Calculated properties

According to r2SCAN, CaBiCuS3 (#11) has a highest phonon frequency of 293 cm-1, a highest longitudinal phonon frequency at gamma of 289 cm-1, a mean phonon frequency of 156 cm-1, a Debye temperature of the mean phonon frequency of 300 K, a widest phonon gap of 0 cm-1 and a zero point energy of 29.1 meV/atom.

At the r2SCAN level, Zn2SiO4 (R-3) shows a highest phonon frequency of 1005 cm-1, a highest longitudinal phonon frequency at gamma of 1005 cm-1, a mean phonon frequency of 425 cm-1, a Debye temperature of the mean phonon frequency of 814 K, a widest phonon gap of 237 cm-1 and a zero point energy of 79.0 meV/atom. When it is measured, the Debye temperature is 815 K (willemite, 298 K, calorimetric, effective value from heat capacity at room temperature).

According to r2SCAN, NaHF2 (#166) has a highest phonon frequency of 2125 cm-1, a highest longitudinal phonon frequency at gamma of 2123 cm-1, a mean phonon frequency of 507 cm-1, a Debye temperature of the mean phonon frequency of 973 K, a widest phonon gap of 531 cm-1 and a zero point energy of 94.3 meV/atom.

At the r2SCAN+rVV10 level, CsSnSe2S (#2) shows a highest phonon frequency of 352 cm-1, a mean phonon frequency of 135 cm-1, a Debye temperature of the mean phonon frequency of 258 K, a widest phonon gap of 47 cm-1, a zero point energy of 25.0 meV/atom and an isochoric specific heat at 298 K of 0.269 J/(g K).